Calculated properties

[PBEsol] Nb4W3Mo4, (110) film, about 9 Å thick (on the ordered crystal's own axes), with Co for the outermost W: calculated band gap = 0.00 eV
[HSE06] Ag2Au5Pd2, (001) slab, about 8 Å thick (on the ordered crystal's own axes), with Zn for the outermost Au: calculated band gap = 0.00 eV
[PBEsol] Mg3NiIn3Ge2 in P-62m, (10-10) surface, 18.8 Å film: calculated band gap = 0.00 eV
[HISS] Au4Cu2Zn3, (001) film, about 12 Å thick (on the ordered crystal's own axes), with Pd for the outermost Au: calculated band gap = 0.00 eV
[PBEsol] Zr2Hf(10-10) slab in P6/mmm, hexagonal, 8.6 Å film: calculated band gap = 0.00 eV; vs lab value: bulk Zr2Hf (phase not stated): band gap = 0 eV (a metal, no gap)
[HSE06] Y2Co3Ge in P63/mmc, (10-10) surface, 13.4 Å film: calculated band gap = 0.00 eV
[HISS] SrSnS2 in P21/m, (110) surface, 8.8 Å film: calculated band gap = 1.50 eV
[HSE06] Cr2W3(1 1 0) slab in P4/mmm, tetragonal, 8.6 Å film: calculated band gap = 0.00 eV